Computed values

formula; space group; case; functional; remark; result
HfSnTe₄; #74; Cl(Te) (next to 2 Hf and 1 Sn), 12.5% Cl doping; optB86b-vdW; -; density of states within about 0.4 eV of the Fermi energy 0.409 states/eV per atom
Cs₂LiInCl₆; #166; -; GGA-PBEsol; -; formation energy from the elements -1.7 eV per atom
MgZn₂O₃ (100) surface; #36; 14.6 Å thick; WC; -; E_vac − E_VBM 6.4 eV
MgZnSn₂O₆; #146; neutral V(Zn), relative to the pure elements, supercell of 40 atoms; r²SCAN; -; ΔEf 7.1 eV
In₂GaAlAs₄; #111; neutral V(In), 32-atom simulation cell; GGA-PBE; doubtful: the moment doesn't fit the electron count, so bands are partly filled on this k-mesh; "total spin moment ms of the cell 0.887 Bohr magnetons; maximum spin magnetic moment on a single atom 0.068 Bohr magnetons"
HfTiN2; P-6m2; (11-20) surface, 9.1 Å film; MACE-MPA-0 (machine-learned potential); -; E_surf 2.3 J/m²
ordered SnSe₀.₅Te₀.₅; #123; -; LDA; -; volume per atom 28 Å³/atom
wolframite-type ScTaO₄; #13; -; MACE-MPA-0 (machine-learned potential); -; volume per atom 12 Å³/atom